First-principles data

Ga2S2Te in I41md was studied in optB86b-vdW (remark: doubtful), where its hole effective mass mh* harmonically averaged over directions equals 1.683 m₀.
AsIn₂P in P4̄m2, no. 115 was studied in GFN1-xTB (tight binding), where its relative energy vs. the P3m1 polymorph equals -10.98 meV per atom.